Simulation summary

formula  case  functional  remark  ΔE‡ relative to the adsorbed state [eV]  Ea,rev (from the adsorbed products) [eV]  overall barrier including desorption (largest rise from any state to a later one) [eV]
α-cristobalite SiO2(101) with 4.9 F per nm²  etch step (*O)SiF3 + Cl(g) → *O• + SiClF3(g) (Cl• breaking the last Si-O back bond, from the Si side; once the site has reacted with 2 HF), 1.63 nm² cell  HSE06-D3(BJ)//r2SCAN+rVV10 with a CCSD(T) cluster correction  this method missed its lab check on barriers; semilocal DFT tends to lower or remove radicals' barriers  2.05  0.63  2.05